{"compound": "LaMg10Zn2", "space_group": "Fmmm", "method": "DFT (r2SCAN)", "ħω_p [eV]": 4.18, "square root of the mean-square Fermi velocity [×10⁵ m/s]": 6.82, "ρ·λ [×10⁻¹⁶ Ω m²]": 20.8, "minimum unscreened plasma frequency [eV]": 3.39, "maximum plasma frequency [eV]": 5.30, "ρλ product along the best axis [×10⁻¹⁶ Ω m²]": 14.0}
{"compound": "CaPdSi", "space_group": "P213", "method": "DFT (r2SCAN)", "ħω_p [eV]": 2.68, "square root of the mean-square Fermi velocity [×10⁵ m/s]": 5.21, "ρ·λ [×10⁻¹⁶ Ω m²]": 36.7}
{"compound": "hafnium chromium silicide HfCrSi", "space_group": "P4/nmm", "method": "DFT (r2SCAN)", "ħω_p [eV]": 3.40, "square root of the mean-square Fermi velocity [×10⁵ m/s]": 4.29, "ρ·λ [×10⁻¹⁶ Ω m²]": 19.1, "minimum unscreened plasma frequency [eV]": 1.99, "maximum plasma frequency [eV]": 3.92, "ρλ product along the best axis [×10⁻¹⁶ Ω m²]": 14.5}
{"compound": "calcium lanthanum yttrium telluride Ca2LaYTe4", "space_group": "P2/m", "method": "r2SCAN+rVV10", "ħω_p [eV]": 3.66, "square root of the mean-square Fermi velocity [×10⁵ m/s]": 6.04, "ρ·λ [×10⁻¹⁶ Ω m²]": 23.1, "minimum unscreened plasma frequency [eV]": 3.06, "maximum plasma frequency [eV]": 3.98, "ρλ product along the best axis [×10⁻¹⁶ Ω m²]": 19.9}
{"compound": "Mn2CoAl3 intermetallic", "space_group": "P4/mmm", "method": "DFT (r2SCAN)", "ħω_p [eV]": 3.08, "square root of the mean-square Fermi velocity [×10⁵ m/s]": 3.56, "ρ·λ [×10⁻¹⁶ Ω m²]": 21.0, "minimum unscreened plasma frequency [eV]": 3.00, "maximum plasma frequency [eV]": 3.23, "ρλ product along the best axis [×10⁻¹⁶ Ω m²]": 17.8}
{"compound": "CaMnCuC", "space_group": "P4/nmm", "method": "DFT (r2SCAN)", "ħω_p [eV]": 3.25, "square root of the mean-square Fermi velocity [×10⁵ m/s]": 4.11, "ρ·λ [×10⁻¹⁶ Ω m²]": 20.9, "minimum unscreened plasma frequency [eV]": 1.95, "maximum plasma frequency [eV]": 3.74, "ρλ product along the best axis [×10⁻¹⁶ Ω m²]": 16.7}
{"compound": "Ta4Sn intermetallic", "space_group": "C2/m", "method": "DFT (r2SCAN)", "ħω_p [eV]": 2.86, "square root of the mean-square Fermi velocity [×10⁵ m/s]": 2.65, "ρ·λ [×10⁻¹⁶ Ω m²]": 17.8, "minimum unscreened plasma frequency [eV]": 2.55, "maximum plasma frequency [eV]": 3.34, "ρλ product along the best axis [×10⁻¹⁶ Ω m²]": 13.0}
{"compound": "CoPt3 intermetallic", "space_group": "P4/mmm", "method": "DFT (r2SCAN)", "ħω_p [eV]": 7.16, "square root of the mean-square Fermi velocity [×10⁵ m/s]": 6.11, "ρ·λ [×10⁻¹⁶ Ω m²]": 6.55, "minimum unscreened plasma frequency [eV]": 5.79, "maximum plasma frequency [eV]": 7.75, "ρλ product along the best axis [×10⁻¹⁶ Ω m²]": 5.64}
{"compound": "Ta14Pt intermetallic", "space_group": "P42/mnm", "method": "DFT (r2SCAN)", "ħω_p [eV]": 1.83, "square root of the mean-square Fermi velocity [×10⁵ m/s]": 1.94, "ρ·λ [×10⁻¹⁶ Ω m²]": 31.5, "minimum unscreened plasma frequency [eV]": 1.63, "maximum plasma frequency [eV]": 1.92, "ρλ product along the best axis [×10⁻¹⁶ Ω m²]": 29.6}
{"compound": "cerium copper manganese oxide CeCu3Mn4O12", "space_group": "Im-3", "method": "r2SCAN+U", "ħω_p [eV]": 2.43, "square root of the mean-square Fermi velocity [×10⁵ m/s]": 3.18, "ρ·λ [×10⁻¹⁶ Ω m²]": 28.2, "spin polarisation of the current [%]": 100}
{"compound": "AgZn3Al3 intermetallic", "space_group": "P63/m", "method": "DFT (r2SCAN)", "ħω_p [eV]": 7.37, "square root of the mean-square Fermi velocity [×10⁵ m/s]": 9.38, "ρ·λ [×10⁻¹⁶ Ω m²]": 9.26, "minimum unscreened plasma frequency [eV]": 6.76, "maximum plasma frequency [eV]": 8.46, "ρλ product along the best axis [×10⁻¹⁶ Ω m²]": 7.34}
{"compound": "NbTiGe2As2", "space_group": "P4mm", "method": "DFT (r2SCAN)", "ħω_p [eV]": 3.33, "square root of the mean-square Fermi velocity [×10⁵ m/s]": 4.97, "ρ·λ [×10⁻¹⁶ Ω m²]": 23.5, "minimum unscreened plasma frequency [eV]": 1.90, "maximum plasma frequency [eV]": 3.85, "ρλ product along the best axis [×10⁻¹⁶ Ω m²]": 18.0}